[G₀W₀@r2SCAN] SrGa4Se7 (Pmn2_1): offset of the lowest direct bandgap above the fundamental bandgap in one-shot GW before excitonic corrections = 0.01 eV
[G₀W₀@r2SCAN] C6H5OF (P21): offset of the lowest direct bandgap above the fundamental bandgap in one-shot GW before excitonic corrections = 0.00 eV
[G₀W₀@r2SCAN] AgAl5S8 (F-43m): offset of the lowest direct bandgap above the fundamental bandgap in one-shot GW before excitonic corrections = 0.04 eV
[G₀W₀@r2SCAN] wurtzite-stannite Li2CdGeS4: offset of the lowest direct bandgap above the fundamental bandgap in one-shot GW before excitonic corrections = 0.00 eV
[G₀W₀@r2SCAN] SrAl2SiO3N2 (P212121): offset of the lowest direct bandgap above the fundamental bandgap in one-shot GW before excitonic corrections = 0.00 eV
[G₀W₀@r2SCAN] C16H10N2 (P2_1/c): offset of the lowest direct bandgap above the fundamental bandgap in one-shot GW before excitonic corrections = 0.12 eV
[G₀W₀@r2SCAN] Y2Te5O13 (P-1): offset of the lowest direct bandgap above the fundamental bandgap in one-shot GW before excitonic corrections = 0.07 eV
[G₀W₀@r2SCAN] CdAlSbTe (R3m): offset of the lowest direct bandgap above the fundamental bandgap in one-shot GW before excitonic corrections = 0.00 eV
[G₀W₀@r2SCAN] CdBeO2 (I-42d): offset of the lowest direct bandgap above the fundamental bandgap in one-shot GW before excitonic corrections = 0.11 eV
[G₀W₀@r2SCAN] Ba3AlSb3 (Cmce): offset of the lowest direct bandgap above the fundamental bandgap in one-shot GW before excitonic corrections = 0.00 eV
[G₀W₀@r2SCAN] C16H12N2ClF (P-1): offset of the lowest direct bandgap above the fundamental bandgap in one-shot GW before excitonic corrections = 0.00 eV
[G₀W₀@r2SCAN] alpha-SnS (Pnma): offset of the lowest direct bandgap above the fundamental bandgap in one-shot GW before excitonic corrections = 0.25 eV
[G₀W₀@r2SCAN] zinc indium selenide (ZnIn2Se4) (I-4): offset of the lowest direct bandgap above the fundamental bandgap in one-shot GW before excitonic corrections = 0.00 eV
[G₀W₀@r2SCAN] C18H10O3NSF5 (P2_1): offset of the lowest direct bandgap above the fundamental bandgap in one-shot GW before excitonic corrections = 0.05 eV
[G₀W₀@r2SCAN] BaGa2SiSe6 (P1): offset of the lowest direct bandgap above the fundamental bandgap in one-shot GW before excitonic corrections = 0.01 eV
[G₀W₀@r2SCAN] MgCd3Te4 (Amm2): offset of the lowest direct bandgap above the fundamental bandgap in one-shot GW before excitonic corrections = 0.00 eV